Calculated properties

| formula | space group | case | theory | result |
|---|---|---|---|---|
| zirconium molybdenum oxide (ZrMo2O7) | C2/c | - | r²SCAN+rVV10 | theoretical density 5.51 g/cm^3; energy relative to competing phases 60 meV per atom; atomization energy per atom 6.37 eV/atom; density of states at the Fermi energy 0.24 per eV per atom |
| GeSe4Te | P21/c | - | r²SCAN+rVV10 | net magnetic moment μ 0.00 μB/atom |
| SrZnSb3 | C2/m | - | r²SCAN+rVV10 | theoretical density 6.03 g/cm^3; energy relative to competing phases 4 meV per atom; atomization energy per atom 2.95 eV/atom; density of states at the Fermi energy 0.08 per eV per atom |
| Tc-Ag-Zn compound Tc2Ag2Zn | P-3m1 | no spin | DFT (r2SCAN) | V/N 15.3 Å³/atom |
| LaYIn4 | P6/mmm | - | DFT (r2SCAN) | V/N 26.7 Å³/atom |
| N4Si2V | P63/mmc | double counting: fixed, bands: r2scan, kelvin: 600 | r²SCAN+DMFT at 600 K with a fixed double counting | proportion of states on the magnetic ions at the poorer edge of the DMFT band gap, defined as 0 if the gap is absent or set by a broad band 0.00 % |
| molybdenum rhenium oxide (Mo3ReO12) | Pc | - | r²SCAN+U | formation energy -1.88 eV/atom |
| chromium phosphide (Cr2P) | Pnma | - | DFT (r2SCAN) | theoretical density 5.84 g/cm^3; energy relative to competing phases 22 meV per atom; atomization energy per atom 3.84 eV/atom; density of states at the Fermi energy 0.66 per eV per atom |
| iron oxide (FeO) | Immm | - | PBEsol+DMFT at 600 K | proportion of the DMFT states at the poorer bandgap edge belonging to one kind of magnetic ion 0.00 % |
| Cu2PSe4F | I4/mmm | - | r²SCAN+rVV10 | theoretical density 5.69 g/cm^3; energy relative to competing phases 257 meV per atom; atomization energy per atom 3.24 eV/atom; density of states at the Fermi energy 0.26 per eV per atom |
| iron nitride (FeN) | P63mc | (11-20) face | DFT (r2SCAN) | surface energy γ 1.70 J/m2 |
| CaMnBeP2 | P-3m1 | - | DFT (r2SCAN) | formation energy -0.90 eV/atom |
| AsMg3P2Y | R3m | - | r²SCAN+rVV10 | V/N 20.9 Å³/atom |
| Co2O(PO4) | I41/amd | - | r²SCAN+U | formation energy -1.81 eV/atom |
| HfWO5 | P-1 | - | r²SCAN+rVV10 | theoretical density 8.76 g/cm^3; energy relative to competing phases 29 meV per atom; atomization energy per atom 7.15 eV/atom |
| Sr3SnO4 | P21/m | - | DFT (r2SCAN) | calculated bandgap 2.82 eV |
| YFeN2 | C2/m | - | DFT (r2SCAN) | maximum on-site magnetic moment 3.08 μB; spontaneous magnetization 0.00 T; energy gain of the FM state over the most stable alternative spin configuration -377.5 meV per magnetic atom |
| Co-Ni-Pt compound Co2NiPt | Cmcm | - | DFT (r2SCAN) | rigidity modulus 82 GPa; modulus of elasticity in tension 221 GPa |
| aluminum tungsten oxide (AlWO4) | C2/m | (20-1) face | DFT (r2SCAN) | surface energy γ 1.00 J/m2 |
| lithium manganese gallium germanide (Li2Mn4GaGe) | P4/mmm | - | DFT (r2SCAN) | net magnetic moment μ 0.00 μB/atom |
| cobalt nickel boride (CoNiB) | Fmmm | - | DFT (r2SCAN) | rigidity modulus 125 GPa; modulus of elasticity in tension 323 GPa |
| Fe4AlGeO8 | P21 | - | DFT (r2SCAN) | energy relative to competing phases 50 meV per atom |
| Gd2Ni2O5 | Pnma | - | r²SCAN+U | net magnetic moment μ 0.00 μB/atom |
| GeTe | R3m | (11-20) surface | r²SCAN+rVV10 | surface energy γ 0.45 J/m2 |